Computed values

[r²SCAN] AlB2-type uranium diboride: bulk modulus B = 205 GPa; vs experiment: bulk modulus 216 GPa
[HSE] Rb2AgSbTe4 (space group Fddd): computed direct band gap = 0.06 eV, computed energy gap including spin-orbit interaction = 0.00 eV
[HSEsol] Ba₂₃PbMo₈O₄₈ (space group P1̄): atomic volume = 16.2 Å³ per atom
[r²SCAN] Ni3CoTe8 (space group P-3m1): atomic volume = 23.6 Å³ per atom
[r²SCAN] L21 Co₂NbAl(110) surface: work function = 4.44 eV
[r²SCAN] Rb₂CoSi₃O₉ (space group P6₃/m): theoretical density = 3.93 g/cm^3, E_coh = 5.45 eV per atom
[r²SCAN] alpha-zirconium, I at infinite dilution: solution energy of I on the Zr site = 0.69 eV, Zr-site substitutional solution enthalpy of I at solute saturation = 2.25 eV, misfit volume of substitutional iodine on the zirconium sublattice = -1.6 Å^3, I–vacancy binding energy for I on the Zr site = 0.59 eV
[r²SCAN] BaIrSb₂(001) surface (space group Cmcm): specific surface energy = 0.65 J/m²
[r²SCAN+U] SrCa₃Mn₈O₁₆ (space group Pm): shear modulus G = 73 GPa, elastic modulus (E) = 186 GPa
[r²SCAN] Ta₂NSe (space group R3̄m), no spin: theoretical density = 12.04 g/cm^3, E_coh = 6.75 eV per atom, density of states at the Fermi energy = 0.361 per eV per atom
[HSE] Bi3O4Cl (space group I23): computed direct band gap = 3.77 eV
[r²SCAN] AgCu₂O₄(101̄) surface (space group P2₁/c): specific surface energy = 0.93 J/m²
[r²SCAN] CaCd₂ZnS₄ (space group Pc): E_form = -1.17 eV per atom
[r²SCAN] Sc₃₇Si₃₀S₇ (space group Cmmm): equilibrium crystal shape (ECS) elongation = 1.11, Wulff shape flatness = 1.19, relative area of the most exposed facet family in the Wulff construction = 58 %, surface energy weighted by Wulff facet area fractions = 1.09 J/m², 5 nm particle formation energy = -0.929 eV per atom, ECS sphericity = 0.83
[r²SCAN] AgTi2O5 (space group Cmcm), (130) surface: specific surface energy = 0.71 J/m²
[HSE] Ti₅W₂O₁₆ (space group C2/m): computed bandgap energy = 0.00 eV
[r²SCAN] CsSrRu₂Rh₂Ge₂As₂ (space group P4̄m2): magnetic moment per atom = 0.00 μB per atom
[BEEF-vdW against the same mixture relaxed again] SmMgSi (space group I4/mmm), compare: mixture: BEEF-vdW energy relative to the mixture of competing phases = 35 meV atom⁻¹
[r²SCAN] Sc₁₅HfO₂₄ (space group R3̄): magnetic moment per atom = 0.00 μB per atom
[r²SCAN] CsTa₃W₆Si₁₈N₃₆ (space group P6̄m2): bulk modulus B = 75 GPa
[r²SCAN] Be₂GeSiN₄ (space group I4̄2m): E_form = -1.06 eV per atom
[r²SCAN] Bi2ZrO4Se (space group P4/mmm): r2SCAN electronic dielectric constant = 9.45
[r²SCAN] Mo3GaB3 (space group Cmcm), neutral Ga vacancy: change in total cell magnetization due to one vacancy = 0.00 μ_B
[r²SCAN+rVV10] HgTe (space group Pmma): theoretical density = 7.76 g/cm^3, E_hull (compound itself excluded from the hull) = 69 meV atom⁻¹, E_coh = 1.72 eV per atom, density of states at the Fermi energy = 0.01 per eV per atom; vs experiment: HgTe (F-43m): density 8.17 g/cm³, cohesive energy 1.64 eV per atom
[derived from HSE06, and from the study of doping limits (r²SCAN, against HSE06's band edges)] Li₆CdGe₃Te₂S₈ (space group C2): separation of the n-type and p-type Fermi-level pinning energies = 0.60 eV
[r²SCAN+rVV10] LiBiTiO₄ (space group P2/c): theoretical density = 6.33 g/cm^3, E_hull (compound itself excluded from the hull) = 50 meV atom⁻¹, E_coh = 5.34 eV per atom
[r²SCAN] La₃ThNi₄ (space group P3m1): bulk modulus B = 38 GPa
[r²SCAN] NiV₃O₆ (space group R3̄): maximum local magnetic moment = 1.52 μ_B, magnetisation μ0M = 0.36 T, modulus of the electron spin polarization P(EF) = 100 %, energy advantage of parallel spin alignment over the best alternative arrangement = -65 meV per magnetic atom
[r²SCAN] GaAs₂O₆ (space group P6₃): E_form = -1.51 eV per atom
[r²SCAN] double perovskite Ba₂YBiO₆(210) surface: specific surface energy = 1.24 J/m²
[r²SCAN+rVV10] Ca₂Th₂AsSe₃ (space group I4/mmm): atomic volume = 26.0 Å³ per atom
[r²SCAN+rVV10] Tl₂Cd₅Te₈ (space group I4̄m2), interstitial Cu atom (Cuᵢ): binding energy of a single interstitial Cu atom = 0.00 eV, relaxation volume of one Cu interstitial = 19.4 Å^3, Δμ_tot of the cell upon incorporation of a single Cu atom = 0.00 μ_B